* Sr₂Zn₃O₅ in Immm: rigid-ion Morse (force field) lowest zone-center optical phonon frequency (negative if imaginary) 70.31 cm-1